RaBaGe [#62] | HSE06 | theoretical E$_g$: 0.40 eV
EuPtSi$_3$ [#107] | PBE | theoretical E$_g$: 0.00 eV
stannous tungstate (SnWO$_4$) [#15] | r²SCAN | theoretical E$_g$: 2.74 eV [experiment: SnWO4 (β, cubic, P213): band gap 2.6 eV]
TlBa$_2$TaO$_6$ [#225] | r2SCANh | theoretical E$_g$: 3.83 eV
LiBe$_4$AlN$_4$ [#15] | HSE06 | theoretical E$_g$: 5.62 eV
potassium pentafluoromanganate(III) (K$_2$MnF$_5$) [#12] | r2SCAN+U | theoretical E$_g$: 2.23 eV
ScZnPO [#166], start: r²SCAN | GW (G0W0@r2SCAN) | theoretical E$_g$: 1.71 eV
Na2YAuO3 [P4/mmm] | HSE06 | theoretical E$_g$: 2.04 eV
BaNi$_2$Sn$_2$ [#12] | r²SCAN | theoretical E$_g$: 0.00 eV
calcium nitride hydride (Ca$_2$NH) [#227] | HSE06 | theoretical E$_g$: 2.44 eV
Sc2Ga2Te5 [P3m1] | r2SCAN+D4 | theoretical E$_g$: 0.31 eV
Ag$_2$PbSnI$_6$ [#146] | r2SCAN+rVV10 | theoretical E$_g$: 2.34 eV